## La-Zn compound LaZn [Pmma]
r²SCAN results
unscreened free-electron (Drude) plasma energy: 4.11 eV
unscreened plasma energy (minimum over polarisation directions): 3.73 eV
lowest plasmon energy ħω_pl: 11.82 eV
plasmonic quality factor −ε1/ε2 at 633 nm: 0.33
solar absorptance αs (opaque): 37 %
T_lum (film thickness 10 nm): 22 %